DFT results

compound; space group; system; method; average volume per atom [Å³ per atom]
rhombohedral Na₂Ba₆BiSbO₁₂; #148; -; DFT (PBE); 17.5
NaLi2Bi3S6; C2/m; +3% biaxial strain in the (010) plane; DFT (PBEsol); 22.7